Calculated properties

crystal; space group; system; functional; remark; result
PdSrP; P213; point defect In_{Pd}, substituted fraction x = 1/8; DFT-PBEsol; -; substitution energy 1.81 eV
BiPtHf6; Pm-3; neutral point defect V_{Pt}, 32 atoms per supercell, pure elements as reference; MS1; doubtful: it includes the strain energy of another functional's geometry; formation energy 5.36 eV
(110) pyrite-type PtO2 surface; -; 10.4 Å thick film; DFT-r2SCAN; -; calculated smallest direct gap 0.171 eV
Zr3WN6; Cmc21; -; DFT-HSE06; -; "calculated widest gap near the Fermi level 2.609 eV; calculated gap between filled and empty levels 2.609 eV"
(010) TaLaCa2O6 surface; C2/m; 11.7 Å thick film; DFT-HSE06; -; "mean distance to the nearest neighbour 2.091 Å; distance between the film's outermost nuclei 11.09 Å; shortest distance between two atoms 1.837 Å"
Cd5HgS3Se3; Cm; -; Stillinger-Weber (force field); -; "shear modulus (Hill average) 33.27 GPa; Young's modulus (Hill average) 83.68 GPa; highest zone-centre vibration of the computed cell 363.1 cm⁻¹; Poisson's ratio (Hill average) 0.258; longitudinal speed of sound in a polycrystal 4.203 km/s; transverse speed of sound in a polycrystal 2.402 km/s"
Mo2SSe3; Pmm2; neutral point defect V_{S}, 48 atoms per supercell, pure elements as reference; DFT (LDA); doubtful: it includes the strain energy of another functional's geometry; formation energy 3.52 eV
AgIn2PTe2; I-4m2; -; vdW-DF-cx; -; volume 31.4 Å³/atom
MnNa2GeO4; Pc; neutral point defect V_{Ge}, 32-atom supercell; DFT (LDA); -; "net spin moment of the cell 16 μB; largest spin moment on one atom 3.711 μB"
La5NiTe2; Pbam; (010) surface, 12.5 Å film; DFT-r2SCAN; -; surface energy 0.72 J/m2
(0001) Pt3Ca4 surface; R-3m; 7.9 Å thick film; PET-OMat-S (machine-learned potential); -; surface energy 0.43 J/m2
(100) NiRb2Br5 surface; I4mm; 18.6 Å thick film; DFT-HSE06; -; largest spin moment on one atom 1.170 μB
(110) Al3CuAg4 surface; P2/m; 4.9 Å thick film; r2SCAN+D4+SOC; -; density of states within about 0.2 eV of the Fermi level 0.321 states/eV per atom
(11-20) Ni3CoRu2 surface; P3m1; 7.8 Å thick film; DFT-HSE06; -; "density of states within about 0.2 eV of the Fermi level 0.366 states/eV per atom; spin polarisation near the Fermi level 16.30 %; largest spin moment on one atom 2.204 μB"
Cr2Hf3C2N3; R3m; point defect O_{N} (site 1 of 3), substituted fraction x = 1/12; HISS; -; "net spin moment of the cell 21.88 μB; largest spin moment on one atom 2.686 μB"
Al5As4Bi; I-4; -; DFT-PBEsol; doubtful; electron effective mass 0.31 m_e